DFT results

When the reaction Ru(chd)(CO)2* → Ru(CO)2* + chd* on Ru(10-15) (chd: 1,3-cyclohexadiene) is calculated with rev-vdW-DF2 (remark: the barrier may be far too high, as the path may not begin at the reactant's lowest pose), the stretched Ru-C bond length in the TS geometry (bond breaking) is 3.04 Å, the ν_imag of the transition state (magnitude, slab frozen) is 81 cm-1, the net QTAIM charge on the adsorbate in the transition state is -0.83 e and the ΔE_ZPE‡ for the forward reaction is -0.14 eV.